Formula  Case  Method  Maximum attractive force on the departing AlF [eV/Å]  Vertical displacement of AlF at maximum force [Å]  Outgoing polar angle θ$_{out}$ of AlF at the point of escape [°]  in-plane centre-of-mass kinetic energy of the AlF group as it comes free [eV]  E$_{kin}$ (rot. + vib.) of the outgoing AlF as it escapes the surface [eV]  Slab kinetic energy as AlF clears the surface [eV]
initially bare Al(100), then modified (added F: 12.6 per nm²)  recoil ejection of AlF from the surface, kick along the outward normal to the group AlF as a whole with ligands that it shared with its neighbours, which has 5 Al-F, 2 Al-Al and 1 F-Al bonds to the surface and whose Al lies 1.16 Å below the highest atom, 1.27 nm² cell at 0 K, one trajectory after a recoil of 13.35 eV  r2SCAN molecular dynamics  8.51  0.61  52  0.48  0.86  2.52